Computed values

Ta₂O₅ (space group Pmmn), +2.25% equibiaxial strain in (001) | PET-OMat-S (machine-learned potential) | total energy per atom referenced to zero strain 22.84 meV atom⁻¹ | average in-plane stress (σxx + σyy)/2 (tensile > 0) 10.96 GPa
HfB₂ (space group P6/mmm), using the TaB₂ cell parameters | DFT (PBE) | mean NN distance 2.008 Å | ⟨dNN⟩ (Hf site, 12-fold coordination) 2.444 Å
W₃ReS₈ (space group Pmm2), +2.4% [001] uniaxial strain | PBE+D3(BJ) | mean atomic volume 17.6 Å^3/atom
ordered Zr₀.₅Ti₀.₅Si₂ (space group F222), -2.4% [100] uniaxial strain | PET-OMat-S (machine-learned potential) | total energy per atom referenced to zero strain 7.821 meV atom⁻¹ | uniaxial tensile stress (negative in compression) -6.856 GPa
YSc₂N₃ (space group P3̄m1), -0.5% equibiaxial strain in (0001) | SevenNet-l3i5 (machine-learned potential) | mean atomic volume 12.5 Å^3/atom
VW₂ (space group Fmmm), -1.6% equibiaxial strain in (001) | DFT (PBEsol) | theoretical energy gap 0.00 eV
Hf₂ZrNb₂N₅ (space group R3̄m), -1% equibiaxial strain in (0001) | DFT (PBE) | density of electronic states g(E) within roughly 0.2 eV on either side of the Fermi level 0.353 states/eV per atom | average in-plane stress (σxx + σyy)/2 (tensile > 0) -4.785 GPa
ordered Mg₀.₂₅Cd₀.₂₅Zn₀.₅Se (space group Cm) | SevenNet-0 (machine-learned potential) | formation energy -0.82 eV per atom
AlBNAs (space group P3m1) | DFT (r2SCAN) | hole eff. mass (directional harmonic avg.) 0.306 m_0 | G_Hill 113.6 GPa | VRH-averaged elastic modulus E 275.2 GPa | c11 357.8 GPa | c12 76.18 GPa
ordered MoSe₁.₅Te₀.₅ (space group P3m1), -1% [112̄0] uniaxial strain | PBE+D3(BJ) | cell length a 3.328 Å | unit cell dimension c 12.99 Å | theoretical density 7.462 g/cm3 | mean NN distance 2.556 Å | shortest Te–X distance (X in the first shell) 2.699 Å | longest center-to-vertex distance in the Te coordination polyhedron 2.706 Å
ordered In₀.₆₂₅Ga₀.₃₇₅P₀.₃₇₅Sb₀.₆₂₅ (space group Pm), +1.2% equibiaxial strain in (100) | DFT (r2SCAN) | theoretical energy gap 0.00 eV
argutite (GeO₂), +0.5% equibiaxial strain in (001) | PBE+D3(BJ)-ATM | hole eff. mass (directional harmonic avg.) 1.335 m_0 | total energy per atom referenced to zero strain 0.481 meV atom⁻¹ | average in-plane stress (σxx + σyy)/2 (tensile > 0) 1.640 GPa
In₃Al₃P₄As₂ (space group Cm) | DFT (PBEsol) | hole eff. mass (directional harmonic avg.) 0.252 m_0
MnFe₄Co₃ (space group Cmm2) | MACE-MPA-0 (machine-learned potential) | G_Hill 77.43 GPa | VRH-averaged elastic modulus E 202.1 GPa | ν (Hill average) 0.305 | isotropic aggregate VP 5.809 km/s | speed of sound (shear waves, polycrystal) 3.079 km/s | Debye characteristic temperature from elastic data 453.0 K
Zn2CdO3 (space group Cmc21), +3% biaxial strain in the (001) plane | PET-OMat-S+D3(BJ) (machine-learned potential) | mean atomic volume 13.7 Å^3/atom
Mo3S5Te, sheet, +1% biaxial strain in its plane | HSE06@PBE | theoretical direct band gap 2.083 eV